Calculated properties

[r²SCAN] Pb4SnS5 (I4/m), (100) surface, 13.9 Å film: surface energy = 0.3 J m-2
[rMS-RPBEl] VZrHfS6 (No. 146), 2D sheet, number of layers: 2: E_vac − E_F = 6.0 eV
[r²SCAN] RuThSi3 (No. 107), As on the Si site (4-fold site), 1 of 15 replaced: average DOS within approximately ±0.4 eV of the Fermi level = 0.357 states/eV per atom
[MACE-MPA-0 (machine-learned potential)] InGa2Al2P5 (Cm), neutral Ga vacancy (site 1 of 2), 30-atom cell, from the pure elements: formation energy = 2.9 eV
[r²SCAN+SOC] Rh6HfSiP3 (No. 174), neutral missing Rh atom (11-fold site), 33-atom host supercell: average DOS within approximately ±0.4 eV of the Fermi level = 0.438 states/eV per atom
[HSE06] Ru2As3P (No. 6), Co on the Ru site (next to 5 As and 1 P), 1 of 8 replaced: computed widest DOS gap near the Fermi level E_F = 0.823 eV, computed E_LUMO − E_HOMO = 0.823 eV, total magnetic moment per cell = 1 Bohr magnetons, largest local magnetic moment (spin contribution) = 1.203 Bohr magnetons
[PBEsol] AlIn4P4Sb(100) slab (No. 119), 4.2 Å thick layer: surface energy = 0.5 J m-2
[PBEsol+DMFT] TaNbC (P3m1): largest persistent d-electron local moment in the paramagnet = 0.000 Bohr magnetons, largest instantaneous d-shell moment m_inst = 1.681 Bohr magnetons
[r²SCAN+SOC] NbTi2SiC4 (P3m1), (11-20) surface, 4.9 Å film (remark: doubtful: it includes the strain energy of another functional's geometry): surface energy = 2.0 J m-2
[PBEsol] Ru3TaBa4O12 (No. 166): average DOS within approximately ±0.4 eV of the Fermi level = 0.430 states/eV per atom, electron spin polarization in an energy window around E_F = -23.17 %, largest local magnetic moment (spin contribution) = 0.501 Bohr magnetons
[PBEsol] Ga3In2Sc2N7 (No. 8): cell volume per atom = 11 Å3/atom
[PBEsol] Sn6Au2Pd (No. 12): average DOS within approximately ±0.2 eV of the Fermi level = 0.413 states/eV per atom
[HSE06] NiPd2Sb6(10-10) slab (No. 162), 17.2 Å thick layer (remark: doubtful: it includes the strain energy of another functional's geometry): surface energy = 0.7 J m-2
[HISS+SOC] MgCd2Se3 (C2/m), (100) surface, 11.8 Å film: conduction band minimum below the vacuum level = 3.9 eV
[HSE06] MnNb5 (No. 123) (remark: doubtful: it includes the strain energy of another functional's geometry): heat of formation = 0.2 eV atom⁻¹
[PBEsol] Ni2PtFe (No. 6): cell volume per atom = 12 Å3/atom